According to B2GP-PLYP-D3(BJ)//ωB97X-D3(BJ), the gas-phase dissociation Sn(SiMe3)Cl3 → SnCl3 + SiMe3 (remark: not checked against measurements) has a bond dissociation energy at 0 K of 3.19 eV.
At the HSE06 hybrid DFT level, Ti_Zr in monoclinic ZrO2 (space group P21/c) (charge -2, spin 1, about C1 symmetry, nucleus: Ti with 7 O at 2.15 to 2.35 Å, part of the defect and with the most spin) (remark: transition-metal guests' couplings missed their lab check; much of the isotropic part may be the PAW potential's error; the orbital term is left out, and may be large) shows an isotropic ⁴⁷Ti hyperfine coupling a of 39.7 MHz.
At the transition-state theory on rev-vdW-DF2//r²SCAN+rVV10 level, the reaction N-H* + Hf(NO3)4 → N-Hf(NO3)3* + HNO3 on AlN(0001) with 75% of the surface Al atoms bearing NH2 and 25% bearing NH3 (at a gas pressure of 10 Pa, in a 1.00 nm² simulation cell) (remark: this method missed its lab check on sticking probabilities; a higher saddle may lie on the way; an upper limit; the adsorbed molecule has a nearly broken bond; the polar slab has an unscreened field) shows a log10 of the net rate per site in s⁻¹, ignoring competing reactions (150 °C) of -16.8, a log10 of the net rate per site in s⁻¹, ignoring competing reactions (250 °C) of -14.1, a log10 of the net rate per site in s⁻¹, ignoring competing reactions (350 °C) of -12.2 and a log10 of the net rate per site in s⁻¹, ignoring competing reactions (450 °C) of -10.8.
According to r2SCAN meta-GGA, defect complex of an oxygen vacancy and an added chlorine atom near the a-HfO2/a-In2O3 heterointerface (distance from interface 1 into the amorphous In2O3: 2.4 Å) (remark: one site in one model; a lower structure may be missing; includes a wider rearrangement of the stack; not checked against measurements) has a binding energy (positive if bound) relative to a free Cl atom (charge +2 before and after) of -0.07 eV.